Compound; Case; Method; Remark; Result
amorphous MoO3 with 4.1 OH per nm² (a model of molybdenum's native oxide); reaction Mo(C6H6)2 → C12H11Mo* + H* (by C-H scission, and then H2O leaves to the gas, taking the surface's OH with it), 1.46 nm² cell, gas at 10 Pa; transition-state theory on r2SCAN+rVV10; "this method missed its lab check on sticking probabilities; a higher saddle may lie on the way; a lower path may exist; a structure isn't fully relaxed; an upper limit; its electronic state is in doubt; one patch of a glass that a learned potential made; other bonds change too; the path was followed in a higher electronic state"; "log10(net TOF / s⁻¹) at 150 °C, without competing reactions 0.6; log10(net TOF / s⁻¹) at 250 °C, without competing reactions 3.7; log10(net TOF / s⁻¹) at 350 °C, without competing reactions 4.1; log10(net TOF / s⁻¹) at 450 °C, without competing reactions 4.1"
amorphous SiO2 with 4.1 OH per nm²; "reaction O-[C3H9Si]* + GaMe3 → O-GaMe2* + [C3H9Si]Me (GaMe3 = trimethylgallium) at a full inhibitor layer of (dimethylamino)trimethylsilane (bound by SiMe3(NMe2) + H* → SiC3H9* + C2H7N; 2.8 per nm²), less one molecule per cell,, 1.45 nm² cell, gas at 10 Pa"; transition-state theory on ωB97M-V//r2SCAN+rVV10; "not checked against measurements; includes a rearrangement of the surface; one patch of a glass that a learned potential made; the slab has a lower form; with estimated vibrations"; "log10(net TOF / s⁻¹) at 150 °C, without competing reactions -20.6; log10(net TOF / s⁻¹) at 250 °C, without competing reactions -17.1; log10(net TOF / s⁻¹) at 350 °C, without competing reactions -14.6"
Co (0001), bare; "reaction [C4H9O3P]H* + Ru(EtCp)2 → [C4H9O3P]Ru(EtCp)* + EtCpH (Ru(EtCp)2 = bis(ethylcyclopentadienyl)ruthenium) at a full inhibitor layer of butylphosphonic acid (bound by BuPO3H2 → PC4H10O3* + ½ H2; 5.4 per nm²), 1.47 nm² cell, gas at 10 Pa"; transition-state theory on rev-vdW-DF2//r2SCAN+rVV10; "not checked against measurements; from a constrained structure, not a true saddle; the final products' energy is unknown; with estimated vibrations"; "log10(net TOF / s⁻¹) at 150 °C, without competing reactions -90.7; log10(net TOF / s⁻¹) at 250 °C, without competing reactions -73.6; log10(net TOF / s⁻¹) at 350 °C, without competing reactions -62.0"
W (110), bare; "reaction Hf(NMe2)4 → C8H23HfN4* + H* (by C-H scission; Hf(NMe2)4 = tetrakis(dimethylamido)hafnium) at a full inhibitor layer of (tert-butyl)(dimethylamino)dimethylsilane (bound by SiMe2(tBu)(NMe2) → SiC8H20N* + ½ H2; 2.0 per nm²), 1.48 nm² cell, gas at 10 Pa"; transition-state theory on r2SCAN+rVV10; "not checked against measurements; a product has no bond to the surface, and might desorb; assumes that the H is carried off; the inhibitors move aside, over an unknown barrier; with estimated vibrations"; "log10(net TOF / s⁻¹) at 150 °C, without competing reactions -25.2; log10(net TOF / s⁻¹) at 250 °C, without competing reactions -21.7; log10(net TOF / s⁻¹) at 350 °C, without competing reactions -19.3"
amorphous Al2O3 with 7.2 OH/nm²; "reaction [C6H6N]* + InMe3 → Me* + [C6H6N]InMe2 (InMe3 = trimethylindium) at a full inhibitor layer of aniline (bound by aniline + OH* → C6H6N* + H2O; 4.5 per nm²), 1.11 nm² cell, gas at 10 Pa"; transition-state theory on ωB97M-V//r2SCAN+rVV10; "not checked against measurements; one patch of a glass that a learned potential made; the slab has a lower form; with estimated vibrations"; "log10(net TOF / s⁻¹) at 150 °C, without competing reactions -21.1; log10(net TOF / s⁻¹) at 250 °C, without competing reactions -16.8; log10(net TOF / s⁻¹) at 350 °C, without competing reactions -14.6"
a-WO3 surface (4.1 OH nm⁻²) representing the native oxide of tungsten; "reaction Ru(tmm)(CO)3 → Ru(tmm)(CO)2* + CO (Ru(tmm)(CO)3 = tricarbonyl(trimethylenemethane)ruthenium) at a full inhibitor layer of 3-hexyne (bound by hexyne + H* → C6H11*; 2.7 per nm²), 1.46 nm² cell, gas at 10 Pa"; transition-state theory on rev-vdW-DF2//r2SCAN+rVV10; "not checked against measurements; from a constrained structure, not a true saddle; one patch of a glass that a learned potential made; with estimated vibrations"; "log10(net TOF / s⁻¹) at 150 °C, without competing reactions -22.4; log10(net TOF / s⁻¹) at 250 °C, without competing reactions -18.3; log10(net TOF / s⁻¹) at 350 °C, without competing reactions -15.4"
clean TiN(100) surface; "reaction ZrCp(NMe2)3 → Zr(C5H5)(NMe2)2* + NMe2* (ZrCp(NMe2)3 = (cyclopentadienyl)tris(dimethylamido)zirconium) at a full inhibitor layer of aniline (bound by aniline → C6H6N* + ½ H2; 4.5 per nm²), less one molecule per cell,, 1.78 nm² cell, gas at 10 Pa"; transition-state theory on r2SCAN+rVV10; "not checked against measurements; with estimated vibrations"; "log10(net TOF / s⁻¹) at 150 °C, without competing reactions -19.6; log10(net TOF / s⁻¹) at 250 °C, without competing reactions -17.2; log10(net TOF / s⁻¹) at 350 °C, without competing reactions -15.6"
w-CoO(0001) with a bridging OH density of 5.7 × 10¹⁴ cm⁻² (Co native oxide model); "reaction O-H* + MoO2Cl2 → O-MoO2Cl* + HCl at a full inhibitor layer of acetylacetone (enol) (bound by Hacac + OH* → C5H7O2* + H2O; 2.8 per nm²), 1.40 nm² cell, gas at 10 Pa"; transition-state theory on HSE06-D3(BJ)//r2SCAN+rVV10; "not checked against measurements; from a constrained structure, not a true saddle; its electronic state is in doubt; the top may be a constrained point on the way into the layer; the true top may be higher; with estimated vibrations"; "log10(net TOF / s⁻¹) at 250 °C, without competing reactions -9.7; log10(net TOF / s⁻¹) at 400 °C, without competing reactions -4.6"
Mo (110), bare; "reaction [C6H5N]H* + Si(NCO)4 → [C6H5N]Si(NCO)3* + HNCO at a full inhibitor layer of aniline (bound by aniline → C6H6N* + ½ H2; 2.6 per nm²), 1.54 nm² cell, gas at 10 Pa"; transition-state theory on optB88-vdW//r2SCAN+rVV10; "not checked against measurements; a higher saddle may lie on the way; no saddle was found; the products lie above the transition state; with estimated vibrations"; "log10(net TOF / s⁻¹) at 150 °C, without competing reactions -6.9; log10(net TOF / s⁻¹) at 250 °C, without competing reactions -6.8; log10(net TOF / s⁻¹) at 350 °C, without competing reactions -6.7"
Cu (111), bare; "reaction HfCp(NMe2)3 → Hf(C5H5)(NMe2)2* + NMe2* (HfCp(NMe2)3 = (cyclopentadienyl)tris(dimethylamido)hafnium) at a full inhibitor layer of isopropanol (bound by iPrOH → C3H7O* + ½ H2; 3.4 per nm²), 1.48 nm² cell, gas at 10 Pa"; transition-state theory on rev-vdW-DF2//r2SCAN+rVV10; "not checked against measurements; the inhibitors move aside, over an unknown barrier; the product can fall back, so it assumes a further step that takes 1 s; with estimated vibrations"; "log10(net TOF / s⁻¹) at 150 °C, without competing reactions -36.6; log10(net TOF / s⁻¹) at 250 °C, without competing reactions -32.9; log10(net TOF / s⁻¹) at 350 °C, without competing reactions -30.4"
OH-terminated disordered RuO2 layer on Ru(0001) at 3.8 OH/nm², modelling native ruthenium oxide; "reaction O-[C4H12NSi]* + Ru(EtCp)2 → O-Ru(EtCp)* + [C4H12NSi]EtCp (Ru(EtCp)2 = bis(ethylcyclopentadienyl)ruthenium) at a full inhibitor layer of bis(dimethylamino)dimethylsilane (bound by SiMe2(NMe2)2 + H* → SiC4H12N* + C2H7N; 1.9 per nm²), 1.57 nm² cell, gas at 10 Pa"; transition-state theory on rev-vdW-DF2//r2SCAN+rVV10; "not checked against measurements; from a constrained structure, not a true saddle; its electronic state is in doubt; one patch of a glass that a learned potential made; the final products' energy is unknown; with estimated vibrations"; "log10(net TOF / s⁻¹) at 150 °C, without competing reactions -56.7; log10(net TOF / s⁻¹) at 250 °C, without competing reactions -46.0; log10(net TOF / s⁻¹) at 350 °C, without competing reactions -38.8"
Ru(dmpd)2-dosed a-Ta2O5, 4.7 OH/nm², i.e. O-H* + Ru(dmpd)2 → O-Ru(dmpd)* + Hdmpd; reaction Ru(dmpd)* + H2 → RuH* + Hdmpd, 1.27 nm² cell, gas at 10 Pa; transition-state theory on ωB97M-V//r2SCAN+rVV10; "not checked against measurements; one patch of a glass that a learned potential made; the precursor's own reaction is doubtful; the product can fall back, so it assumes a further step that takes 1 s; the reference surface relaxed to a lower form; the saddle covers only part of the step; the slab has a lower form"; "log10(net TOF / s⁻¹) at 150 °C, without competing reactions -8.4; log10(net TOF / s⁻¹) at 250 °C, without competing reactions -8.9; log10(net TOF / s⁻¹) at 350 °C, without competing reactions -9.3; log10(net TOF / s⁻¹) at 450 °C, without competing reactions -9.6"
Ru (0001), bare; "reaction HfCl4 → HfCl3* + Cl* at a full inhibitor layer of benzenethiol (bound by PhSH → C6H5S* + ½ H2; 1.9 per nm²), less one molecule per cell,, 1.57 nm² cell, gas at 10 Pa"; transition-state theory on optB88-vdW//r2SCAN+rVV10; "not checked against measurements; the product can fall back, so it assumes a further step that takes 1 s; with estimated vibrations"; "log10(net TOF / s⁻¹) at 150 °C, without competing reactions -2.5; log10(net TOF / s⁻¹) at 250 °C, without competing reactions -1.9; log10(net TOF / s⁻¹) at 350 °C, without competing reactions -1.5"
amorphous HfO2 with 6.7 OH/nm²; "reaction O-H* + Hf(NMe2)4 → O-Hf(NMe2)3* + HNMe2 (Hf(NMe2)4 = tetrakis(dimethylamido)hafnium) at a full inhibitor layer of butyl(dimethylamino)dimethylsilane (bound by SiMe2(nBu)(NMe2) + H* → SiC6H15* + C2H7N; 2.5 per nm²), less one molecule per cell,, 1.19 nm² cell, gas at 10 Pa"; transition-state theory on r2SCAN+rVV10; "not checked against measurements; one patch of a glass that a learned potential made; with estimated vibrations"; "log10(net TOF / s⁻¹) at 150 °C, without competing reactions 0.6; log10(net TOF / s⁻¹) at 250 °C, without competing reactions -0.8; log10(net TOF / s⁻¹) at 350 °C, without competing reactions -1.7"
Si(100)(2×1) saturated with one NH2/H pair per dimer (all NH2 on one side of the row); reaction N-H* + Ru(tmm)(CO)3 → N-Ru(CO)3(tmm·H)* (Ru(tmm)(CO)3 = tricarbonyl(trimethylenemethane)ruthenium), 1.18 nm² cell, gas at 10 Pa; transition-state theory on ωB97M-V//r2SCAN+rVV10; "r2SCAN+rVV10 missed its lab check on sticking probabilities; the product can fall back, so it assumes a further step that takes 1 s; the saddle may be that of another motion; with estimated vibrations"; "log10(net TOF / s⁻¹) at 150 °C, without competing reactions -13.7; log10(net TOF / s⁻¹) at 250 °C, without competing reactions -13.8; log10(net TOF / s⁻¹) at 350 °C, without competing reactions -13.9; log10(net TOF / s⁻¹) at 450 °C, without competing reactions -13.9"
β-Si3N4(0001) with 6.0 OH and 6.0 NH per nm²; "reaction O-[C4H12NSi]* + MoCl5 → O-MoCl4* + [C4H12NSi]Cl at a full inhibitor layer of bis(dimethylamino)dimethylsilane (bound by SiMe2(NMe2)2 + H* → SiC4H12N* + C2H7N; 2.0 per nm²), 1.50 nm² cell, gas at 10 Pa"; transition-state theory on HSE06-D3(BJ)//r2SCAN+rVV10; "not checked against measurements; an unconfirmed saddle; its electronic state is in doubt; the separated products may be too high; the slab has a lower form; with estimated vibrations"; "log10(net TOF / s⁻¹) at 250 °C, without competing reactions -32.0; log10(net TOF / s⁻¹) at 400 °C, without competing reactions -25.0; log10(net TOF / s⁻¹) at 550 °C, without competing reactions -20.5"
Pt (111), bare; "reaction Ru(EtCp)(dmpd) → C14H19Ru* + H* (by C-H scission; Ru(EtCp)(dmpd) = (2,4-dimethylpentadienyl)(ethylcyclopentadienyl)ruthenium), 1.07 nm² cell, gas at 10 Pa"; transition-state theory on r2SCAN+rVV10; "this method missed its lab check on sticking probabilities; a higher saddle may lie on the way; assumes that the H is carried off; crowded by its periodic images; its electronic state is in doubt; the adsorbed molecule has a nearly broken bond"; "log10(net TOF / s⁻¹) at 150 °C, without competing reactions 3.6; log10(net TOF / s⁻¹) at 250 °C, without competing reactions 4.1; log10(net TOF / s⁻¹) at 350 °C, without competing reactions 4.1; log10(net TOF / s⁻¹) at 450 °C, without competing reactions 4.1"
clean NiAl(110) surface; "reaction Ru(EtCp)2 → C14H17Ru* + H* (by C-H scission; Ru(EtCp)2 = bis(ethylcyclopentadienyl)ruthenium), 0.92 nm² cell, gas at 10 Pa"; transition-state theory on rev-vdW-DF2//r2SCAN+rVV10; "this method missed its lab check on sticking probabilities; assumes that the H is carried off; crowded by its periodic images"; "log10(net TOF / s⁻¹) at 150 °C, without competing reactions 0.4; log10(net TOF / s⁻¹) at 250 °C, without competing reactions 0.3; log10(net TOF / s⁻¹) at 350 °C, without competing reactions 0.2; log10(net TOF / s⁻¹) at 450 °C, without competing reactions 0.2"
hydroxylated wurtzite ZnO(0001), with 5.6 bridging OH per nm²; "reaction MoCl5 → MoCl4* + Cl* at a full inhibitor layer of aniline (bound by aniline + OH* → C6H6N* + H2O; 4.9 per nm²), 1.44 nm² cell, gas at 10 Pa"; transition-state theory on optB88-vdW//r2SCAN+rVV10; "not checked against measurements; a structure isn't fully relaxed; from a constrained structure, not a true saddle; the adsorbed precursor is ionized, so this holds only at about one per cell; the final products' energy is unknown; the polar slab has an unscreened field; with estimated vibrations"; "log10(net TOF / s⁻¹) at 250 °C, without competing reactions -60.6; log10(net TOF / s⁻¹) at 400 °C, without competing reactions -47.3; log10(net TOF / s⁻¹) at 550 °C, without competing reactions -38.8"